Formula, Symmetry, Case, Functional, Volume [Å³ per atom]
LiC2S2, C2/m, -, LDA, 16.8
Cu2ZnGeSTe3, Amm2, at 1.5 GPa, r2SCAN, 24.3
Ti5V, Amm2, -, PBEsol, 16.0
GaAl₂N₃, "Imm2, no. 44", -, PET-MAD-S 1.6 (machine-learned potential), 10.8
AgAu₃Sb, "C2/c, no. 15", -, HSE06, 19.0
NiCuPTe₂, "Cmc2₁, no. 36", -, MACE-MPA-0 (machine-learned potential), 20.3
Hf2Ti2IrCu, P4/mmm, -1.2% biaxial strain in the (001) plane, r²SCAN+SOC, 16.7
Co₄CuAl₅, "R-3m, no. 166", +2% biaxial strain in the (0001) plane, EAM (force field), 13.6